Computed values

PBEsol predicts that a TaW₃Si₈(001) slab (space group C2/m) (4.0 Å thick) has a surface energy of 2.54 J/m². r2SCAN+SOC predicts that the (10-11) surface of Pt2CuIn4 (space group R-3m) (11.0 Å film) (remark: doubtful: it includes the strain energy of another functional's geometry) has a surface energy of 0.82 J/m². PBEsol predicts that a ZnGa₄Al₅(110) slab (space group P2/m) (8.1 Å thick) has a surface energy of 0.82 J/m². SOGGA gives a MgAg₂Cu(110) slab (space group Fm3̄m) (6.7 Å thick) (remark: doubtful: it includes the strain energy of another functional's geometry) a surface energy of 1.18 J/m². r2SCAN gives an AuAl(0001) slab (space group P6₃/mcm) (9.5 Å thick) a surface energy of 1.01 J/m². HSE06 predicts that a LuPtSn(101̄0) slab (space group P6̄2m) (12.8 Å thick) (remark: doubtful: it includes the strain energy of another functional's geometry) has a surface energy of 1.44 J/m². HSE06 gives an IrCo₃Ni₂(112̄0) slab (space group P3m1) (5.1 Å thick) (remark: doubtful: it includes the strain energy of another functional's geometry) a surface energy of 2.01 J/m². SCAN+rVV10 predicts that the (100) surface of Ga5PAs4 (space group I-4m2) (7.9 Å film) (remark: doubtful: it includes the strain energy of another functional's geometry) has a surface energy of 0.83 J/m². r2SCAN predicts that a FeCoNi₃(110) slab (space group I4mm) (6.9 Å thick) has a surface energy of 2.49 J/m². OFR2 predicts that a RhCu₂(0001) slab (space group P3̄m1) (6.3 Å thick) (remark: doubtful: it includes the strain energy of another functional's geometry) has a surface energy of 1.85 J/m². PBEsol predicts that the (10-10) surface of Ru5Ni (space group R32) (8.0 Å film) has a surface energy of 3.58 J/m². r2SCAN gives the (11-20) surface of IrPd5 (space group P-6m2) (4.1 Å film) a surface energy of 1.90 J/m². HSE06 predicts that a V₈AlGe₂(001) slab (space group C2/m) (16.8 Å thick) (remark: doubtful: it includes the strain energy of another functional's geometry) has a surface energy of 2.68 J/m². r2SCAN predicts that a ZrTiFe₂(110) slab (space group P4/mmm) (8.5 Å thick) has a surface energy of 2.43 J/m². HSE06 gives a SrAuSbSe₃(010) slab (space group P2₁/m) (8.0 Å thick) (remark: doubtful: it includes the strain energy of another functional's geometry) a surface energy of 0.06 J/m². r2SCAN gives a La₃Ag₂Zn(110) slab (space group P4/mmm) (10.6 Å thick) a surface energy of 0.84 J/m². BLYP gives a Sr₅Mg(101̄0) slab (space group P6̄2m) (12.1 Å thick) a surface energy of 0.41 J/m². PET-MAD-S 1.6 (machine-learned potential) predicts that an Y₆MoSb₂(101̄0) slab (space group P6̄2m) (7.0 Å thick) has a surface energy of 0.96 J/m². AM05 predicts that a RuCoGaGe(110) slab (space group F4̄3m) (4.2 Å thick) (remark: doubtful: it includes the strain energy of another functional's geometry) has a surface energy of 1.70 J/m². HSE06 gives a Ba₅AgZn₄(110) slab (space group P4/mmm) (11.3 Å thick) (remark: doubtful: it includes the strain energy of another functional's geometry) a surface energy of 0.42 J/m². PBEsol predicts that a RuRh₂Pt(100) slab (space group I4/mmm) (3.8 Å thick) has a surface energy of 2.86 J/m². SOGGA predicts that the (11-20) surface of SnGe8C (space group R3m) (3.9 Å film) (remark: doubtful: it includes the strain energy of another functional's geometry) has a surface energy of 0.62 J/m². PBEsol gives the (110) surface of Pb2SSe (space group I41/amd) (4.2 Å film) a surface energy of 0.26 J/m². SevenNet-l3i5 (machine-learned potential) gives a MoRh₄(110) slab (space group I4/m) (4.3 Å thick) a surface energy of 2.19 J/m².